Compound	Symmetry	Theory	Nearest-neighbour Ru–S distance [Å]	Nearest-neighbour Nb–S distance [Å]
Nb3RuS6	P6_322	DFT (r2SCAN)	2.39	2.47